DFT results

With transition-state theory on r²SCAN+rVV10, we obtain for tris(tert-butoxy)(hydroxy)silane adsorbed on amorphous SiO<sub>2</sub> film surface with an areal OH density of 4.1/nm² (supercell area of 1.45 nm²) (remark: not checked against measurements; one patch of a glass that a learned potential made; the slab has a lower form) an Arrhenius activation energy of molecular desorption at 250 °C of 1.45 eV, a log10 A (s⁻¹), molecular desorption, 250 °C of 19.8, a log10 of the first-order rate constant for molecular desorption in s⁻¹ at 150 °C of 2.5, a log10 of the first-order rate constant for molecular desorption in s⁻¹ at 250 °C of 5.8, a log10 of the first-order rate constant for molecular desorption in s⁻¹ at 350 °C of 8.0 and a log10 of the first-order rate constant for molecular desorption in s⁻¹ at 450 °C of 9.6.
Calculations on isopropoxodimethylaluminium adsorbed on a full inhibitor layer of bis(dimethylamino)dimethylsilane (bound by SiMe2(NMe2)2 → SiC6H17N2* + ½ H2; 1.9 per nm²), less one molecule per cell, on bare Ru(0001) (1.57 nm² cell) with transition-state theory on optB88-vdW//r²SCAN+rVV10 (remark: not checked against measurements; with estimated vibrations) yield an Arrhenius activation energy of molecular desorption at 250 °C of 2.04 eV, a log10 of the first-order rate constant for molecular desorption in s⁻¹ at 150 °C of -4.7, a log10 of the first-order rate constant for molecular desorption in s⁻¹ at 250 °C of 0.0 and a log10 of the first-order rate constant for molecular desorption in s⁻¹ at 350 °C of 3.1.
Calculations on tetrakis(dimethylamido)hafnium adsorbed on a full inhibitor layer of hexafluoroacetylacetone (enol) (bound by Hhfac + NH2* → C5HO2F6* + NH3; 1.7 per nm²), less one molecule per cell, on a-Si<sub>3</sub>N<sub>4</sub> slab terminated by NH<sub>2</sub> (4.3 nm⁻²) and NH (4.3 nm⁻²) (supercell area of 1.16 nm²) with transition-state theory on rev-vdW-DF2//r²SCAN+rVV10 (remark: not checked against measurements; one patch of a glass that a learned potential made; the slab has a lower form; with estimated vibrations) yield an Arrhenius activation energy of molecular desorption at 250 °C of 0.79 eV, a log10 of the first-order rate constant for molecular desorption in s⁻¹ at 150 °C of 9.6, a log10 of the first-order rate constant for molecular desorption in s⁻¹ at 250 °C of 11.5 and a log10 of the first-order rate constant for molecular desorption in s⁻¹ at 350 °C of 12.7.